Computed values

With GGA-PBE, we obtain for orthorhombic O8TaTi2V in #35 (remark: doubtful: it includes the strain energy of another functional's geometry) a ΔE_f of -2.80 eV per atom.
With GGA-PBE, we obtain for tetragonal GaH8N4Rb in #85 (remark: doubtful: it includes the strain energy of another functional's geometry) a ΔE_f of -0.49 eV per atom.
Calculations on hexagonal AgAl2NiSn2 in #187 with r²SCAN (remark: doubtful: it includes the strain energy of another functional's geometry) yield a ΔE_f of 0.16 eV per atom.
Calculations on tetragonal BaHfO6PbZr in #82 with MACE-MPA-0 (machine-learned potential) yield a ΔE_f of -3.05 eV per atom.
Calculations on MgLiSn in F-43m with GGA-PBE yield a ΔE_f of -0.10 eV per atom.
Calculations on rhombohedral ordered Na0.5Li0.5TaO3 in #146 with GGA-PBEsol yield a ΔE_f of -2.74 eV per atom.
With r²SCAN, we obtain for monoclinic NbPtSe4 in #11 (remark: doubtful: it includes the strain energy of another functional's geometry) a ΔE_f of -0.66 eV per atom.
Calculations on MgSnGe2N4 in Cm with GGA-PBE (remark: doubtful: it includes the strain energy of another functional's geometry) yield a ΔE_f of -0.08 eV per atom.
Calculations on hexagonal CdPbSe2 in #187 with r2SCAN+rVV10 yield a ΔE_f of -0.40 eV per atom.
With GGA-PBEsol, we obtain for Na3In3P2 in Pmmm a ΔE_f of 0.08 eV per atom.
With LDA, we obtain for rhombohedral MnS2 in #166 (remark: doubtful: it includes the strain energy of another functional's geometry) a ΔE_f of -0.64 eV per atom. Experimentally, MnS2 (hauserite, Pa-3) has a formation enthalpy of -223.8 kJ/mol (298.15 K).
With MACE-MPA-0 (machine-learned potential), we obtain for orthorhombic Li2NbO7SrTa in #65 a ΔE_f of -2.87 eV per atom.